1. Cd2ZnSe3 (space group P3m1): Stillinger-Weber (force field) elastic stiffness coefficient c44 25.23 GPa, Poisson's ratio ν_H in the Hill approximation 0.279, longitudinal wave velocity of the polycrystalline aggregate 4.173 km s⁻¹, polycrystalline shear wave velocity 2.312 km s⁻¹, Debye temperature derived from elastic moduli 259.2 K
2. rock-salt ZrN: PBE elastic stiffness coefficient c44 117.2 GPa; vs measured: C44 = 138 GPa (rock salt)
3. GeSSe (space group P3m1): PBE+D3(BJ) elastic stiffness coefficient c44 11.09 GPa
4. AlVC2 (space group R3m): PET-OMat-S (machine-learned potential) elastic stiffness coefficient c44 50.77 GPa, Poisson's ratio ν_H in the Hill approximation 0.346, longitudinal wave velocity of the polycrystalline aggregate 8.218 km s⁻¹, polycrystalline shear wave velocity 3.984 km s⁻¹, Debye temperature derived from elastic moduli 582.3 K